Task: estimate the PBEsol result for a neutral vacancy on the Zn sublattice in Ca₂Cu₃Zn (Fmmm) (36-atom supercell).
Answer: electronic DOS in a window of about ±0.4 eV centered on the Fermi energy 0.459 states/eV per atom

Q: What does PBEsol give for In substituting for Hf in monoclinic HfO2 (P21/c) (1 in 8) (remark: doubtful)?
A: The net μ_spin per cell is 0.301 μ_B and the maximum site-projected spin moment is 0.050 μ_B.

Q: What does PBEsol give for the SrZn₂As₂ (101) surface (I4/mmm) (11.5 Å thick layer)?
A: The γ_surf is 0.62 J/m2.

Q: What does r²SCAN give for Ga-site Cd in AgGaAl₅ (P4/mmm) (sublattice concentration 1/4)?
A: The a-axis length is 3.963 angstrom, the c is 7.890 angstrom, the mean dopant-site bond length (CN = 12) is 2.891 angstrom and the ΔV/V (per-atom volumes) is 1.499 %.

Q: What does r²SCAN give for Ga₃AlP₃Sb (P3m1)?
A: The a-axis length is 3.966 angstrom and the c is 26.21 angstrom.

Task: estimate the LDA result for the In₃P₂As (100) surface (Pmn2₁) (4.2 Å thick layer).
Answer: EA 3.70 eV

Q: What does OFR2 give for FeCuIr₄Al₈ (Pmmm) (remark: doubtful: it includes the strain energy of another functional's geometry)?
A: The E_mix (ref. FeIr₂Al₄ and CuIr₂Al₄, both P4/mmm) is -0.578 meV/atom.

Task: estimate the LDA result for Zn5SeTe4 (I-4m2) (remark: doubtful: it includes the strain energy of another functional's geometry).
Answer: heat of formation -0.29 eV per atom

Q: What does HSE06 give for Ga-site Pb (site 2 of 3) in Mg₂NiGa₈ (Cmmm) (sublattice concentration 1/24) (remark: doubtful: it includes the strain energy of another functional's geometry)?
A: The substitution energy E_sub is 0.65 eV.

Q: What does HSE06 give for the Nb₂Co (101) surface (I4/mcm) (9.6 Å thick layer) (remark: doubtful: it includes the strain energy of another functional's geometry)?
A: The γ_surf is 2.78 J/m2.

Task: estimate the HSE06 result for the (001) surface of Fe4Pd4Ni (I4/mmm) (7.2 Å film).
Answer: maximum site-projected spin moment 3.417 μ_B

Task: estimate the r²SCAN result for Ta-site Ba in TaB₂ (P3̄m1) (sublattice concentration 1/18).
Answer: substitution energy E_sub 7.60 eV

Q: What does PBEsol+DMFT give for Ta₂RuNiSi₂ (R3m)?
A: The largest persistent d-electron local moment in the paramagnet is 0.000 μ_B and the maximum short-time (τ = 0) d-shell moment is 1.453 μ_B.

Q: What does PET-OMat-S (machine-learned potential) give for W₃Cr₂ (P4/mmm)?
A: The volume per atom is 14.4 Å³ per atom.

Q: What does LDA give for Sr₂Pd₃ZnGa₄ (P4̄m2)?
A: The electronic DOS in a window of about ±0.4 eV centered on the Fermi energy is 0.513 states/eV per atom.

Q: What does AM05 give for the V₂AlN (112̄0) surface (P6₃/mmc) (7.1 Å thick layer)?
A: The electron work function is 3.45 eV.